Calculated properties

* Y3RuPt2InSn2 (space group Amm2): r2SCAN meta-GGA shear modulus 41.5 GPa, Young's modulus 111 GPa, Poisson ratio 0.34, density 9.56 g/cm³, hydrostatic bulk modulus 112 GPa, universal anisotropy index 1.1
* K2CdGeSe4 (space group I-4): r²SCAN+rVV10 calculated band gap 2.0 eV
* CrAmS3 (space group Pnma): r2SCAN meta-GGA states at the Fermi level 0.78 per eV per atom
* BaSb2As (space group C2/m): r²SCAN+rVV10 plasma frequency 1.78 eV, rms Fermi velocity 5.29 ×10⁵ m/s, resistivity times mean free path 86.1 ×10⁻¹⁶ Ω m², lowest plasma frequency 0.97 eV, highest plasma frequency 2.48 eV, resistivity times mean free path along best axis 46.8 ×10⁻¹⁶ Ω m²
* Sr6Bi3As (space group P21/c): r²SCAN+rVV10 electrons per atom (filled shells, Bi 6s) 1.8, band centre from the valence band top (filled shells, Bi 6s) -9.52 eV, electrons per atom (filled shells, Bi 6p) 4.9, band centre from the valence band top (filled shells, Bi 6p) -0.91 eV, electrons per atom (filled shells, As 4s) 1.8, band centre from the valence band top (filled shells, As 4s) -9.32 eV
* Sc8Si3Te4S (space group R-3m): r2SCAN meta-GGA electrons per atom (filled shells, Sc 3d) 1.8, band centre from the Fermi level (filled shells, Sc 3d) -2.60 eV, electrons per atom (filled shells, Si 3p) 3.4, band centre from the Fermi level (filled shells, Si 3p) -2.06 eV, electrons per atom (filled shells, Te 5s) 1.7, band centre from the Fermi level (filled shells, Te 5s) -12.22 eV
* ordered TiTe1.5Se0.5 (space group Pm): r²SCAN+rVV10 colour CIELAB (L*) 65, colour CIELAB (a*) 0.00, colour CIELAB (b*) -2, colour CIELAB (C*) 2
* ZrSn2Cl8 (space group C2/m): HSE06 hybrid DFT calculated band gap 3.3 eV